Calculated properties

compound	symmetry	case	method	remark	result
monoclinic Ba$_{2}$Nb$_{2}$O$_{7}$	C2/m, No. 12	-	r2SCAN+rVV10	-	hole mass (harmonic mean over directions) 2.639 m_e
WAgCu	-	slab model of the (100) surface, t ≈ 11 Å, outermost Ag atoms replaced with Ni	DFT (PBEsol)	-	density of states within about 0.2 eV of the Fermi level 0.673 states/eV per atom
tetragonal CaCu$_{8}$As$_{4}$	I4/m, No. 87	(1 0 1) surface plane, 10.7 Å thick film	HSE06 hybrid DFT	-	work function 4.99 eV
Ti4InAg5Al6	Fmmm	-	DFT (PBEsol)	-	volume 16.3 Å³ per atom
orthorhombic Ca$_{3}$GeS$_{4}$	Pmm2, No. 25	P replacing S (P$_{\mathrm{S}}$) (next to 2 Ca and 4 Ge), 1 of 16 replaced	DFT (PBEsol)	-	substitution energy 1.79 eV
tetragonal Ru$_{3}$RhAl$_{4}$	I4/mmm, No. 139	(1 0 0) surface plane, 6.3 Å thick film	HSE06 hybrid DFT	-	theoretical band gap 0.00 eV
Sr2PdAuIn4	Amm2	(010) surface, 4.6 Å film	DFT (PBEsol)	-	work function 3.38 eV
tetragonal TiTa	P4/nmm, No. 129	(1 0 0) surface plane, 8.2 Å thick film	DFT (PBEsol)	-	density of states within about 0.2 eV of the Fermi level 1.416 states/eV per atom
tetragonal Ba$_{2}$Cd	I4/mmm, No. 139	Al replacing Cd (Al$_{\mathrm{Cd}}$), 1 of 9 replaced	r2SCAN meta-GGA	-	density of states within about 0.4 eV of the Fermi level 0.941 states/eV per atom
monoclinic BaSbO$_{3}$	C2/m, No. 12	-	r2SCAN meta-GGA	doubtful	mean electron effective mass 0.27 electron masses
orthorhombic CaNiIn$_{4}$	Cmcm, No. 63	(1 1 0) surface plane, 4.2 Å thick film	HISS	-	work function 3.97 eV
tetragonal Mg$_{2}$ScSn	P4/mmm, No. 123	neutral Sc-on-Sn antisite (Sc$_{\mathrm{Sn}}$), 32-atom host supercell	r2SCAN meta-GGA	-	density of states within about 0.4 eV of the Fermi level 0.516 states/eV per atom